First-principles data

Calculations on Sc4InS2 in Cmcm with DFT (r2SCAN) yield an energy below which phonons contribute half of the electrical resistivity at 77 K of 12 meV.